formula, symmetry, functional, volume [Å^3/atom]
PdPtSr, Imma, PET-OMat-S (machine-learned potential), 21
ordered Sn0.5Si0.5, I-4m2, SevenNet-0 (machine-learned potential), 22